DFT results

β-Ga2O3, S_O–In_Ga pair by HSE06 (remark: In_Ga–S_O(+4) may not be converged) => metastable (3+/4+) CTL above the VBM 1.78 eV, metastable (3+/4+) CTL below the CBM 2.40 eV
PdGeSeS2 in C2/m, Ge on Pd's site by r²SCAN+rVV10 with HSE06 band edges (remark: further charges may be stable) => (0/+) CTL above the VBM 0.66 eV, (0/+) CTL below the CBM 1.38 eV
tetragonal Al2GeSe in I-42d, no. 122, Ge_i, in the growth limit that most favours this defect by r²SCAN with HSE06 band edges => defect formation energy ΔHD,q (q = +3, EF = EV) 1.54 eV, defect formation energy ΔHD,q (q = +2, EF = EV) 1.20 eV, defect formation energy ΔHD,q (q = +1, EF = EV) 1.93 eV, defect formation energy ΔHD,q (q = 0, EF = EV) 2.95 eV, defect formation energy ΔHD,q (q = -1, EF = EV) 4.76 eV, defect formation energy ΔHD,q (q = -2, EF = EV) 6.27 eV
orthorhombic CsSeCN in Pnma, no. 62, (100) facet, outermost layer Se, subsurface CsC by r²SCAN+rVV10 => surface energy σ 0.23 J m-2
orthorhombic Cd3Er in Cmcm, no. 63, (110) facet, outermost layer Cd, subsurface Cd and Cd by r2SCAN => surface energy σ 0.83 J m-2
tetragonal InRuSc2C in P4/mmm, no. 123, (100) facet, outermost layer ScIn, subsurface ScRuC by r2SCAN => workfunction 3.94 eV
orthorhombic SnPtCa in Pnma, no. 62, (001) facet, outermost layer Ca, subsurface Pt by r2SCAN => workfunction 3.06 eV
Si, P_Si–Ga_Si pair by r2SCAN => Eb for Ga_Si (q = -1) + P_Si (q = +1) ⇌ (Ga_Si–P_Si) (q = 0) (positive means attraction) 0.73 eV
TiSnO4 in Cmmm, (110) surface, ending in O over Sn, from the bulk band edges by HSE06 => valence band maximum below the vacuum level 9.27 eV
CaFe4O6 in Cmcm, (001) surface, ending in half a plane of O over Fe, from the bulk band edges by HSE06 => valence band maximum below the vacuum level 4.72 eV
monoclinic TaFe2S3 in P2_1/m, no. 11 by r²SCAN+rVV10 => exfoliation energy 20.9 meV Å⁻², energy of exfoliation 63 meV/atom, E_exf (lower-energy stacking) 21.3 meV Å⁻², single-layer electronic density of states at the Fermi energy 0.21 per eV per atom, single-layer band overlap 0.31 eV
monoclinic Ti2ZnSrO6 in C2/c, no. 15, (001) facet, outermost layer half a plane of O, subsurface half a plane of O, Ti, O, SrZn, O, Ti, 2 O, 2 O and Ti, from the bulk band edges by r2SCAN => valence band maximum below the vacuum level 6.40 eV